DFT results

AlN (000-1) face covered with adsorbed hydrogen, neutral In atom on Al's site, H on 3 of every 4 surface atoms, 1.00 nm² slab cell by r2SCAN+rVV10 → bond length averaged over all bonds from a second-atomic-layer In atom to the host lattice 2.10 angstrom, average bond length between In and its host neighbors in the fourth atomic layer 2.11 angstrom, mean distance from indium in the sixth atomic layer to its bonded host neighbours 2.10 angstrom